First-principles data

crystal & space group & functional & remark & energy of mixing from Ba3ZrTi2O9 and Sr3ZrTi2O9 in the P-3m1 structure [meV/atom] \\
\hline
BaO$_9$Sr$_2$Ti$_2$Zr & P$\bar{3}$m1 & rigid-ion Morse (force field) & doubtful: the cell and its end members may not have kept one structure & 3.670 \\